Calculated properties

Formula	Symmetry	Case	Functional	ΔE vs. the undeformed cell [meV per atom]	Stress along the uniaxial loading direction (positive for tension) [GPa]
Ge3Sc2Se3Te3	C2/m	-0.8% uniaxial strain along [001]	PET-OMat-S (machine-learned potential)	0.345	-0.521
Ba3 Cd2 Sb4	C2/m	+2% uniaxial strain along [010]	DFT (PBE)	1.565	0.730